Ta2AlC (P63/mmc), Ni migration by the interstitial mechanism by r2SCAN meta-GGA (remark: not checked against measurements) → migration energy in the (001) plane 1.01 eV, E_m (3D), upper bound 7.31 eV, highest saddle-point energy along the Ni diffusion path relative to bulk Ni 0.98 eV
Hf0.5Zr0.5O2/SiO2 on Si(001), interstitial H (charge -1; 4.7 Å into the amorphous Hf0.5Zr0.5O2 from the SiO2/Hf0.5Zr0.5O2 interface nearest the channel's lower face; nearest its centre are H at 0.0 Å, Zr at 2.0 Å and Zr at 2.1 Å) in a stack by PBEsol on HSE06 geometries (remark: atoms' shifts narrowly missed their lab check; one small model of the interface) → change in O 1s binding energy on introducing the defect (initial-state model, single-atom value, highest among 3 kinds of site 2.4 Å from the defect centre) -0.08 eV, defect-induced initial-state O 1s CLS of a single atom at 2.7 Å from the centre of the defect -0.07 eV, mean defect-induced chemical shift of the oxygen 1s binding energy (initial state, 2 atoms at 2.9 Å from the defect centre) -0.07 eV, defect-induced initial-state O 1s CLS of a single atom at 3.1 Å from the centre of the defect -0.10 eV, mean defect-induced chemical shift of the zirconium 3d binding energy (initial state, 2 atoms at 3.4 Å from the defect centre) -0.07 eV, defect-induced initial-state Hf 4f CLS of a single atom at 3.5 Å from the centre of the defect -0.16 eV
α-cristobalite SiO2(101) with 4.9 single silanols per nm², band of the O-H stretch of weakly hydrogen-bonded OH bonded to Si (the higher in wavenumber of 2 such; 2 modes per cell) at the reacting site before the step O-SiMe3* + AlMe3 → O-AlMe2* + SiMe4 (earlier: SiMe3(NMe2) binds at O-H and loses NMe2 as HNMe2), 1.6 nm² cell by rev-vdW-DF2 (remark: not checked against measurements) → IR band intensity per simulation cell (electric field along the surface normal) 1.4 km/mol
SiH2Cl2* dissociation into SiH2Cl* and Cl* on Si-terminated TaSi2(10-12) with 15.7 preadsorbed F atoms per nm², 1.53 nm² of surface per periodic cell by harmonic transition-state theory on r2SCAN+rVV10//rev-vdW-DF2 (remark: the same calculation in rev-vdW-DF2 missed its lab check on clean surfaces' barriers; the surface itself rearranges; the layer rearranges into a lower form than its reference; it may split as it lands; the layer has a lower arrangement that the search missed; counts from the reactant's rearranged layer; the top may be too high, as its layer is in a higher form than the reactant's; the search may have missed a lower arrangement of the layer; may include a further rebuilding of the surface) → log10 of the rate constant of the forward reaction in s⁻¹ at 200 °C -22.1, log10 of the rate constant of the forward reaction in s⁻¹ at 300 °C -16.1, log10 of the rate constant of the forward reaction in s⁻¹ at 400 °C -12.0
polar orthorhombic (Pca21) HfO2 with Al on 3.12% of the cation sites, Sc on 3.12% of the cation sites and compensating vacancies on 1.56% of the O sites, stress-free, one quasi-random Hf30AlScO63 cell by HSE06 hybrid DFT → direction-averaged clamped-strain static permittivity 20.7, ε_11^S (static, a = long axis) 18.1, low-frequency dielectric constant along [010], clamped cell 22.4, ε_33^S (static, polar axis c) 21.7
bixbyite In2O3, oxygen-site tellurium (Te_O), total magnetic moment 1 μB for q = +3 and 0 μB for q = +2, metastable configuration at q = +3 by DD-r2SCAN (remark: it has rearranged away from the named sites; one charge is never the lowest (negative U); such values missed their lab check) → classical (Franck-Condon) emission energy for radiative electron capture at charge +3 1.21 eV, vertical excitation energy from the defect level to the CBM, initial charge state +2 3.31 eV
bond scission of adsorbed CH3NCCH2 that gives CH3N* and CH2C* on the Al-terminated (10-11) surface of Ni2Al3 by harmonic transition-state theory on RPBE//rev-vdW-DF2 (remark: the barrier may be far too high, as the path may not begin at the reactant's lowest pose) → log10 of the rate constant of the forward reaction in s⁻¹ at 200 °C -4.3, log10 of the rate constant of the forward reaction in s⁻¹ at 300 °C -1.2, log10 of the rate constant of the forward reaction in s⁻¹ at 400 °C 0.9, log10 k_b (s⁻¹ per site, unit coverages) at 300 °C -5.7, log10 γ at 300 °C, γ = reaction probability per gas-surface collision -0.5
the reaction Cu(CH3N(CH3)CH2C(CH3)O)* → Cu* + CH3N(CH3)CH2C(CH3)O* on Al/Cu-terminated θ-CuAl2(101) by r2SCAN+rVV10//rev-vdW-DF2 (remark: this method puts whole depositions too far uphill) → reaction energy at infinite separation of the adsorbed species -0.38 eV
bilayer of a-HfO2 on top of a-InGa3Zn2O8, O vacancy with 2 N in place of 2 O beside it (charge +6; 0.5 Å into the amorphous InGa3Zn2O8 from the interface; nearest its centre are N at 0.6 Å, N at 0.8 Å and O at 1.6 Å) in a stack by PBEsol on HSE06 geometries (remark: atoms' shifts narrowly missed their lab check; one small model of the interface; includes a wider rearrangement of the stack; an unsure alignment; atoms move off their sites; the defect has rebonded away from its first site) → initial-state O 1s core-level shift (CLS) in binding energy due to the defect for a single atom at 3.6 Å from its centre (higher in value of 2 inequivalent sites there) 1.80 eV, defect-induced initial-state In 3d CLS of a single atom at 3.7 Å from the centre of the defect 0.78 eV, defect-induced initial-state O 1s CLS of a single atom at 3.9 Å from the centre of the defect 1.08 eV, defect-induced initial-state Hf 4f CLS of a single atom at 3.9 Å from the centre of the defect -0.10 eV, defect-induced initial-state O 1s CLS of a single atom at 4.2 Å from the centre of the defect 0.30 eV, defect-induced initial-state Zn 2p CLS of a single atom at 4.5 Å from the centre of the defect 0.90 eV
the aqueous half-reaction [Co(C5H7O2)(H2O)4]²⁺ + e⁻ ⇌ [Co(C5H7O2)(H2O)4]⁺, ligand, in any protonation state: acetylacetonate by ωB97M-V/C-PCM//B3LYP-D4 with no outer waters and a literature proton hydration energy (remark: the same calculation in ωB97M-V/SMD missed its lab check) → E° vs SHE 2.21 V
cubic rocksalt (B1) ZnO doped with cerium on 4.17% of the cation sites, charge-balanced by vacancies on 4.17% of the cation sites, σ = 0, single SQS configuration, Zn44Ce2O48 by DFT-LDA (remark: not checked against measurements) → a 4.240 Å
amorphous In-Zn oxide (In:Zn = 1:2), O atom (bonded to 1 In and 3 Zn; 3.08 Å from the defect) at an O vacancy holding one H (charge -1; as H on metal; the missing O was bonded to 3 In and 1 Zn; nearest metals In at 2.2 Å, In at 2.2 Å, Zn at 2.3 Å, In at 2.3 Å and In at 3.1 Å) by r2SCAN meta-GGA (remark: such values missed their lab check; a learned potential made the glass; it may ionize in a larger cell; metals trap two of the electrons, and in HSE06 such forms are almost never as stable as charge +1) → ¹⁷O QCC (C_Q) -2.38 MHz, electric-field-gradient (EFG) asymmetry η 0.62
CoSi (P213), B20 structure, in shear on (001) along [110], other stresses relaxed by DFT (PBEsol) → Cauchy shear stress at 1.4% shear strain 1.82 GPa, Cauchy shear stress at 3.5% shear strain 4.53 GPa, Cauchy shear stress at 7% shear strain 8.90 GPa, Cauchy shear stress at 10.5% shear strain 12.9 GPa, Cauchy shear stress at 14% shear strain 16.5 GPa, Cauchy shear stress at 17.5% shear strain 19.4 GPa
monoclinic HfO2 (P21/c), Sr on Hf's site, charge -1, spin 1/2, about C1 symmetry, nucleus: O with 2 Hf at 2.02 to 2.09 Å, 1 O at 2.09 Å and 1 Sr at 2.38 Å, with the most spin by r2SCAN on HSE06 geometries (remark: this charge is never the stable one) → ¹⁷O quadrupole coupling constant -8.43 MHz, integrated spin magnetization in the atom's Voronoi volume 0.531 electrons
IrSi (Pnma), Fe on Ir's site by RPBE on r2SCAN geometries (remark: not checked against measurements) → dissolution energy of Fe with elemental bulk Fe and Ir as reference states 0.70 eV
the intermediate in the aqueous oxidation of the Si-Si bond of SiH2F-SiH3 (a cluster model of silicon) by H2O2 with F⁻, 3 further explicit waters, etchant at 1 mol/L, its parts already together, multistep oxidation; at this point: adduct by ωB97M-V/SMD//B3LYP-D4 → Wiberg bond order between the central Si and the leaving Si 0.95, IAO charge on the central Si atom 0.91 e, IAO charge q(Si) of the leaving atom 0.32 e, Wiberg bond order of the new Si–O bond 0.37
(V_O + 2H) defect near the interface of SiO2 with the GaN(1-100) substrate, 0.7 Å from interface 1 on the amorphous SiO2 side by HSE06 hybrid DFT (remark: one site in one model; this method missed its lab check) → 69Ga isotropic hyperfine interaction at the main spin-bearing atom, charge state +1 1792.9 MHz
amorphous In-Ga oxide (In:Ga = 1:5), 60 Ga atoms, defect-free, quenched sample 4 by r2SCAN meta-GGA (remark: not checked against measurements; a learned potential made the glass) → standard deviation of per-atom Ga 1s binding-energy shifts in the initial-state approximation 0.26 eV, initial-state min(E_B) − ⟨E_B⟩ for Ga 1s -0.51 eV, largest positive deviation of the initial-state Ga 1s core-electron binding energy (CEBE) from its mean over the atoms 0.56 eV
Mo3Si (Pm-3n), Re migration by the interstitial mechanism by r2SCAN meta-GGA (remark: not checked against measurements) → migration barrier in all three dimensions 1.52 eV, highest saddle-point energy along the Re diffusion path relative to bulk Re 8.89 eV, energy of the true interstitial relative to the lowest-energy configuration, in which it occupies a host site 0.41 eV, direct interstitial hopping barrier (no intermediate substitutional configuration) 1.11 eV
wurtzite GaN, lithium–silicon complex (Li_Ga–Si_Ga), charge +1, spin 1, about C1 symmetry, nucleus: Ga with 4 N at 1.93 to 1.98 Å, 1.94 Å from the atom with the most spin by PBEsol on HSE06 geometries → nuclear quadrupole coupling constant (NQCC) of gallium-69 -11.4 MHz, integrated spin magnetization in the atom's Voronoi volume -0.001 electrons
Al2O3 film on (0001)-oriented 4H-SiC, O atom (bonded to 4 Al at 1.78 to 2.13 Å; 3.4 Å from the defect's centre; 5.1 Å into the amorphous Al2O3 from the interface at the C face (000-1) of 4H-SiC) at an O vacancy (charge +2; 5.3 Å into the amorphous Al2O3 from the interface at the C face (000-1) of 4H-SiC) in a stack by r2SCAN ΔSCF on HSE06 geometries (remark: atoms' shifts narrowly missed their lab check; one small model of the interface; includes a wider rearrangement of the stack) → O 1s core-level shift relative to the same atom in the defect-free structure 0.98 eV
single aluminum adatom on Al(111) under a 3% biaxial tensile strain by transition-state theory on RPBE with r2SCAN+rVV10's prefactor (remark: not checked against measurements; only a scale, as the barrier is under 3 kT) → Γ_hop per path in the easiest direction at 25 °C 4.8e+11 s⁻¹, Γ_hop per path in the easiest direction at 100 °C 7.3e+11 s⁻¹, Γ_hop per path in the easiest direction at 250 °C 1.2e+12 s⁻¹, Γ_hop per path in the easiest direction at 400 °C 1.6e+12 s⁻¹
SiMe3Cl adsorbed on a free monolayer of MoSe2, undissociated, 0.66 molecules/nm² by ωB97M-V//r2SCAN+rVV10 (remark: not checked against measurements) → E_ads (negative for stable adsorption) -0.46 eV
6-cation-layer free-standing (0001) slab of hexagonal wurtzite ZnO (P63mc), 2×2 supercell, 3 OH⁻ adsorbed on the positive surface and as many H⁺ on the negative surface per 36 Å² cell by r2SCAN+rVV10 (remark: not checked against measurements) → ⟨d_M–O⟩ for μ_4-O at the positive polar surface 2.01 Å, mean Bader charge of 4-coordinate oxygen at the positively polarised face -1.21 e, average M–OH distance for OH bridging 3 metal centers on the P+ side 2.16 Å, mean Bader charge on OH bonded to 3 cations at the positive polar face -0.68 e
dimer-reconstructed (100) face of Si0.5Ge0.5 with OH bound to each dimer's silicon atom and H to its germanium partner, alternating sides along the row, etch step (*Ge)2(*GeH)Si(OH) + HBr(g) → (*Ge)2SiBr(OH) + *GeH2 (HBr breaking the Si-Ge dimer bond), cleavage of the 2.46 Å bond of the Si initially coordinated by O at 1.66 Å and Ge at 2.39, 2.39 and 2.46 Å, cell area 1.22 nm² by HSE06-D3(BJ)//r2SCAN+rVV10 (remark: its k-points omit Γ, so the gap may be too wide; one random arrangement of the alloy) → calculated electronic band gap of the thin slab prior to the step, with surface states included 1.89 eV, HOMO level of the slab before the etch step (E_vac = 0) -4.98 eV, lowest unoccupied level of the slab relative to the vacuum level before reaction -3.10 eV, calculated thin-slab band gap including surface states after the reaction step and removal of any gaseous product 1.92 eV, vacuum-referenced energy of the slab's highest occupied state after reaction and desorption of any volatile product -5.18 eV, lowest unoccupied energy level of the slab relative to vacuum after the reaction step and removal of any gaseous product -3.26 eV
Rh(100) with adsorbed N2 by optB88-vdW//rev-vdW-DF2 (remark: the same calculation in rev-vdW-DF2 missed its lab check on binding energies) → harmonic ΔG_ads at 200 °C, 10 Pa 0.55 eV, harmonic ΔG_ads at 300 °C, 10 Pa 0.80 eV, harmonic ΔG_ads at 400 °C, 10 Pa 1.05 eV
β-Ga2O3 (C2/m, no. 12), beryllium–carbon complex (Be_Ga–C_O), charge 0, spin 1/2, on the Ga site with 4 O at a mean 1.84 Å and the O site with 3 Ga at a mean 1.87 Å, about C1 symmetry, nucleus: Be with 3 O at 1.61 to 1.67 Å, part of the defect, 2.35 Å from the atom with the most spin by r2SCAN on HSE06 geometries (remark: this charge is never the stable one) → isotropic hyperfine coupling constant for ⁹Be -1.27 MHz, dipolar hyperfine coupling constant T of ⁹Be (A∥ = a_iso + 2T) -1.64 MHz, beryllium-9 nuclear quadrupole coupling constant (NQCC) 1.61 MHz, integrated spin magnetization in the atom's Voronoi volume 0.066 electrons
Si(100)-(2×1) with one OH and one H on each dimer, all OH on the same side of the dimer row, etch step (*Si)2(*SiH)Si(OH) + HBr(g) → (*Si)2(*SiH)SiBr + H2O(g) (HBr replacing OH), simulation cell with a 1.18 nm² cross-section parallel to the surface by transition-state theory on ωB97M-V//r2SCAN+rVV10 with a CCSD(T) cluster correction (remark: r2SCAN+rVV10 missed its lab check on barriers; a higher saddle may lie on the way; the saddle covers only a later part of the step; the surface is metastable, as it has a lower form) → log10 of the rate per vacant site in s⁻¹ for barrier crossing from the gas phase, 1 Torr and 25 °C -2.8, log10 of the rate per vacant site in s⁻¹ for barrier crossing from the gas phase, 1 Torr and 250 °C -0.9, log10 of the rate per vacant site in s⁻¹ for barrier crossing from the gas phase, 1 Torr and 600 °C 0.2, log10(k/s⁻¹) from the adsorbed state at 25 °C 2.9, log10(k/s⁻¹) from the adsorbed state at 250 °C 7.1, log10(k/s⁻¹) from the adsorbed state at 600 °C 9.3
germanium vacancy (V_Ge) in the vicinity of the Ge(001)-HfO2 interface, 4-fold Ge-coordinated site in Ge, 7.5 Å away from interface 1, where the upper Ge(001) face meets HfO2 by HSE06 hybrid DFT (remark: one site in one model; not converged with the cell's size; this method missed its lab check) → vertical CTL (-1 → -2) referenced to the Ge VBM 0.44 eV, E_rel (q: -1 → -2, after the vertical transition) 0.21 eV, vertical CTL (-2 → -1) referenced to the Ge VBM 0.08 eV, E_rel (q: -2 → -1, after the vertical transition) 0.15 eV, configuration-coordinate difference ΔQ between the -1 and -2 charge states 4.9 amu^½ Å
breaking of the Si-Ge bond in a cluster model of SiGe, SiH2(GeH3)-GeH3, on reaction with OH⁻ in the aqueous phase, no further explicit waters, etchant at 1 mol/L, an alternative to the lowest path found, direct path with no adduct by r2SCAN-D4/SMD//B3LYP-D4 (remark: this method missed its lab check; with so few waters the barrier may be far off; ωB97M-V's barriers for Ge and SiGe are far above those from measured etch rates) → Δ‡G at 25 °C (greatest increase from the reactants or any preceding local minimum) 29.5 kJ/mol
scission of surface-bound RuCl2(CO)2 into surface-bound RuCl2(CO) and CO on the Al/Ru termination of RuAl(110) by rev-vdW-DF2 (remark: this method puts whole depositions too far uphill) → reaction energy at infinite separation of the adsorbed species 0.00 eV
amorphous In-Zn oxide (In:Zn = 2:1), O atom (neighbours In at 2.13 Å (which has 5 O), In at 2.22 Å (5 O), In at 2.25 Å (5 O), In at 2.31 Å (6 O); 2.76 Å from the defect) at an O vacancy (charge +2; the missing O was bonded to 3 In; nearest metals In at 2.2 Å, In at 2.2 Å, In at 2.8 Å, In at 3.3 Å and In at 3.6 Å) by r2SCAN with half a core hole (remark: such values missed their lab check; a learned potential made the glass; includes a lasting rearrangement of the glass) → O K-edge XANES onset shift (same atom, with defect minus without) -0.63 eV, O K-edge XANES centroid shift (same atom, with defect minus without) -0.04 eV